Ta₂HfNbCo₆Al₂ in P3m1 by PBE => density of electronic states g(E) within roughly 0.4 eV on either side of the Fermi level 1.196 states/eV per atom
V₃Nb₃CN₅ in Cm by r2SCAN => density of electronic states g(E) within roughly 0.4 eV on either side of the Fermi level 0.383 states/eV per atom
ZrNbN2 in R-3m by PBEsol => density of electronic states g(E) within roughly 0.4 eV on either side of the Fermi level 0.356 states/eV per atom
Ta3Nb3V2N8 in P3m1 by revTPSS => density of electronic states g(E) within roughly 0.4 eV on either side of the Fermi level 0.123 states/eV per atom
Ta₃CN₂ in C2/m by r2SCAN => density of electronic states g(E) within roughly 0.4 eV on either side of the Fermi level 0.341 states/eV per atom
Ir₂Al₉ in P2₁/c, -3.6% uniaxial strain along [001] by r²SCAN+rVV10 => density of electronic states g(E) within roughly 0.4 eV on either side of the Fermi level 0.197 states/eV per atom
AgCuAs2Se2 in Pmn21, on the lattice of AgCuAs2S2 by PBE => density of electronic states g(E) within roughly 0.4 eV on either side of the Fermi level 0.145 states/eV per atom
Mn₃Cu₃ZnAl₅ in P4mm by SCAN => density of electronic states g(E) within roughly 0.4 eV on either side of the Fermi level 0.377 states/eV per atom, near-EF spin polarization -11.73 %, largest on-site spin moment 3.039 μ_B
Li2Pd3TeO8 in R-3m by PBE+rVV10L => density of electronic states g(E) within roughly 0.4 eV on either side of the Fermi level 0.484 states/eV per atom
WMo₃N₄ in P3m1, P3m1 order with 6% unlike pairs by LDA => density of electronic states g(E) within roughly 0.4 eV on either side of the Fermi level 0.388 states/eV per atom, ΔE relative to the P3̄m1 configuration -16.29 meV per atom
Ti₁₂In₂TlSn in P6̄m2, +2.25% uniaxial strain along [0001] by r²SCAN+SOC => density of electronic states g(E) within roughly 0.4 eV on either side of the Fermi level 1.065 states/eV per atom
Nb5Ga13 in Cmmm by PBE => density of electronic states g(E) within roughly 0.4 eV on either side of the Fermi level 0.281 states/eV per atom
LaYRh₆Al₄ in P6/mmm, on the lattice of LaYRh6Sn4 by WC (remark: doubtful) => density of electronic states g(E) within roughly 0.4 eV on either side of the Fermi level 0.713 states/eV per atom
Ba₃HfPb₂O₉ in P4/mmm by WC (remark: doubtful) => density of electronic states g(E) within roughly 0.4 eV on either side of the Fermi level 0.057 states/eV per atom
W3MoGeSi7 in Pmm2, +0.75% shear strain between [001] and [010] by r²SCAN+rVV10 => density of electronic states g(E) within roughly 0.4 eV on either side of the Fermi level 0.106 states/eV per atom
Hf₂Ta₃WC₆ in Cm by PBE => density of electronic states g(E) within roughly 0.4 eV on either side of the Fermi level 0.318 states/eV per atom
Li₁₈Sn₅Si₃ in P3m1, on the lattice of Li18Si3Ge5 by r2SCAN => density of electronic states g(E) within roughly 0.4 eV on either side of the Fermi level 0.188 states/eV per atom
NbMoSi₄ in Cmme by LDA (VWN) => density of electronic states g(E) within roughly 0.4 eV on either side of the Fermi level 0.283 states/eV per atom
TiVSi2 in Pmm2, +2.4% biaxial strain in the (010) plane, other dimensions held by r2SCAN => density of electronic states g(E) within roughly 0.4 eV on either side of the Fermi level 0.658 states/eV per atom, average of the two in-plane principal stresses (tension taken as positive) 6.686 GPa
FeCoSi₄ in Fd3̄m by PBE => density of electronic states g(E) within roughly 0.4 eV on either side of the Fermi level 0.572 states/eV per atom, ΔE relative to the R3̄m configuration 0.469 meV per atom
InHgO in Cmme by PBE+D3 => density of electronic states g(E) within roughly 0.4 eV on either side of the Fermi level 0.354 states/eV per atom, largest normal-mode wavenumber at the simulation cell's Brillouin-zone center 444.3 cm-1
VW₂NbS₈ in Pmm2, +2% uniaxial strain along [100] by PBE => density of electronic states g(E) within roughly 0.4 eV on either side of the Fermi level 0.288 states/eV per atom, near-EF spin polarization -17.59 %, largest on-site spin moment 1.162 μ_B
La₂Ru₃Fe₃Si₄ in P2/m, -1.5% uniaxial strain along [010] by PBE => density of electronic states g(E) within roughly 0.4 eV on either side of the Fermi level 0.836 states/eV per atom, near-EF spin polarization -44.26 %, largest on-site spin moment 1.553 μ_B, uniaxial normal stress (compression negative) -1.873 GPa
Pb3P2As4I4 in P3m1, on the lattice of Ba3P2As4I4 by PBE (remark: doubtful: the average over energy may be far from the value at the Fermi level itself, and can even change the other way) => density of electronic states g(E) within roughly 0.4 eV on either side of the Fermi level 0.593 states/eV per atom